With HSE06 with independent particles, we obtain for Pb5Cu2Se6 (space group C2/m, no. 12) (wavelength: 248) an absorption coefficient at 248 nm on HSE06's bands of 125.00 per μm and an electronic permittivity by independent particles on HSE06's bands of 14.10. Calculations on GaRh3S6 (space group P21, no. 4) (wavelength: 248) with HSE06 with independent particles yield an absorption coefficient at 248 nm on HSE06's bands of 117.32 per μm and an electronic permittivity by independent particles on HSE06's bands of 13.16. With HSE06 with independent particles, we obtain for PtGaSnIrS2 (space group P21, no. 4) (wavelength: 248) an absorption coefficient at 248 nm on HSE06's bands of 108.59 per μm and an electronic permittivity by independent particles on HSE06's bands of 13.70.